First-principles data

We ran r2SCAN+rVV10 on orthorhombic SnGeO (Ama2) and found that its calculated band gap is 0.00 eV.
We ran r2SCAN+rVV10 on Pd2SeS (Pmc21) and found that its calculated band gap is 0.54 eV.
When triclinic GaTe3Cl4 (P1) (start: HSE06) is calculated with GW (G0W0@HSE06), the calculated band gap is 2.70 eV.
We ran DD-RSH-CAM with spin-orbit coupling on LaMoN3 (Pna21) and found that its calculated band gap is 2.35 eV.
When orthorhombic Cr2TiGeSe6 (Fdd2) is calculated with DFT (r2SCAN), the calculated band gap is 0.36 eV.
We ran r2SCAN+rVV10 on monoclinic CuCoIn2Se5 (Pm) and found that its calculated band gap is 0.00 eV.
When monoclinic Ca3NbO5 (P21/c) is calculated with DFT (r2SCAN), the calculated band gap is 1.51 eV.
When YCo2Cu (R-3m) is calculated with DFT (PBEsol), the calculated band gap is 0.00 eV.
We ran DFT (r2SCAN) on tetragonal MgFeAs (P4/nmm) (spin-unpolarized) and found that its calculated band gap is 0.00 eV.
When CaAgSF (P4/nmm) is calculated with hybrid DFT (HSE06), the calculated band gap is 2.32 eV.
When Cs2NaAlBi2 (Ibam) is calculated with hybrid DFT (HSE06), the calculated band gap is 1.08 eV.
We ran DFT (r2SCAN) on tetragonal ScRhCu2 (P42/mmc) and found that its calculated band gap is 0.00 eV.
When Mo3Si4N9 (P-6m2) is calculated with DFT (r2SCAN), the calculated band gap is 0.00 eV.
When Li2C2O4·10H2O (C2/m) is calculated with r2SCAN+rVV10, the calculated band gap is 4.09 eV.
When TaVSbTe6 (P-31c) is calculated with r2SCAN+rVV10, the calculated band gap is 0.00 eV.
We ran r2SCAN+U+rVV10 on monoclinic CuZn3O4 (Pc) and found that its calculated band gap is 1.05 eV.